## thermal ALD of MoSi2 on Mo/Si-terminated tetragonal MoSi2(110) from Mo(N(CH3)2)4, then SiH2I2, doses: 10 Pa for 2 s then 100 Pa for 10 s, with 5 s purges
a mean-field microkinetic model on r²SCAN+rVV10//rev-vdW-DF2 (worse than guessing on published processes) results
remark: this model missed its lab check; growth from the precursor alone may be false; the model has no sink for the precursor's carbon, so any that stays limits growth; some by-products' volatility is assumed; saturation is unsure, as dense layers rebuild the surface; no growth of MoSi2, with solid C favoured; that may be false, as this functional puts deposition too far uphill
net Mo GPC at 200 °C: 0.012 atoms/nm²
net Si GPC at 200 °C: 0.024 atoms/nm²

## thermal ALD of Mo on Mo(110) from Mo(CH2CHCHCH2)3, then HCOOH, doses: 10 Pa for 2 s then 100 Pa for 10 s, with 5 s purges
a mean-field microkinetic model on RPBE//rev-vdW-DF2 (worse than guessing on published processes) results
remark: this model missed its lab check; the precursor already loosens a ligand as it lands; the model has no sink for the precursor's carbon, so any that stays limits growth; saturation is unsure, as dense layers rebuild the surface; no growth of Mo, with solid C favoured; that may be false, as this functional puts deposition too far uphill
net Mo GPC at 300 °C: 0.025 atoms/nm²